Computed values

Calculations on an O atom (neighbours Zn at 2.02 Å (which has 3 O), Zn at 2.03 Å (4 O), In at 2.16 Å (6 O), In at 2.17 Å (6 O); 2.52 Å from the defect) at an O vacancy (charge 0; the missing O was bonded to 1 Ga and 2 Zn; nearest metals Ga at 1.5 Å, Zn at 1.5 Å, Zn at 2.2 Å, Ga at 3.2 Å and Ga at 3.6 Å) in amorphous-phase InGaZnO<sub>4</sub> with HSE06 on r2SCAN geometries (remark: such values missed their lab check; a learned potential made the glass) yield a ¹⁷O quadrupole coupling C_Q (eQV_zz/h) of -2.88 MHz and a quadrupole asymmetry parameter η of 0.66.